Simulation summary

Crystal, Space group, Case, Theory, Remark, Result, measured
Al5P3N2, R3m, "(11-20) surface, 5.4 Å film", HSE06 hybrid DFT, -, calculated energy gap 1.41 eV, -
MoS2, -, sheet, r²SCAN+rVV10, -, ionisation energy 6.14 eV, -
Mn6FeCu, "Pm-3, cubic", "neutral vacant Cu site (Va_Cu), calculated in a cell of 32 atoms", DFT (PBEsol), doubtful, DOS within ~0.4 eV of EF 1.383 states/eV per atom, -
Sc3In2GaN6(100) surface, "C2/m, monoclinic", slab thickness = 14.5 Å, HSE06 hybrid DFT, "doubtful: the step to a band edge, which was taken from another method's bands, may not hold here", ionisation energy 4.29 eV, -
Hf2GeSiO8, "I-4, tetragonal", -, DFT (PBE), doubtful, directionally averaged hole effective mass (harmonic mean) 1.438 m₀, -
Ti4S4TeSe3, "P3m1, trigonal", -, PBE+D3(BJ), -, a-axis lattice constant 6.863 Å; c 5.895 Å; crystal density 4.724 g/cm^3; average nearest-neighbour interatomic distance 2.462 Å; mean layer spacing 5.895 Å, -
In4AlAs5, "Cm, monoclinic", "neutral vacant As site (Va_As) (site 4 of 5), calculated in a cell of 30 atoms", DFT (PBE), "doubtful: the moment doesn't fit the electron count, so bands are partly filled on this k-mesh", cell spin magnetic moment 0.554 Bohr magnetons; highest spin magnetic moment among all atomic sites 0.034 Bohr magnetons, -
Si3C, "P-4m2, tetragonal", "neutral O interstitial defect (O_i), calculated in a cell of 32 atoms", DFT-LDA, -, DOS within ~0.4 eV of EF 0.151 states/eV per atom, -
CdRh2O4, "Fd-3m, cubic", -, r2SCAN meta-GGA, doubtful, E_f -1.08 eV atom⁻¹, -
Sr2NF, "R-3m, rhombohedral", -, PET-MAD-S 1.6 (machine-learned potential), without LO-TO splitting, highest optical phonon frequency at Γ 428 cm⁻¹, -
zinc-blende InP, F-43m, "(110) surface, 4.2 Å film", HSE06@PBE, -, ionisation energy 5.82 eV, "ionisation energy 5.77 eV (single crystal, (110) face, 1x1 surface)"
Sb2STe2, R3m, -, SevenNet-0+D3(BJ) (machine-learned potential), -, C44 3.12 GPa; VRH Poisson's ratio 0.419, -
Si4C3Ge, "Pm, monoclinic", "Ga at the Si position (Ga_Si) (next to 4 C), 1 in every 16 substituted", r2SCAN meta-GGA, -, energy of substitution -0.87 eV, -
Ir2ZnSi2(0001) surface, "P-3m1, trigonal", slab thickness = 16.5 Å, DFT (PBE), -, DOS within ~0.2 eV of EF 0.351 states/eV per atom, -
gamma-MoC, -, -, DFT-LDA, -, cell volume per atom 10.0 Å^3/atom, -
Si2CGe, "Cm, monoclinic", -, r2SCAN meta-GGA, -, DOS within ~0.4 eV of EF 0.156 states/eV per atom, -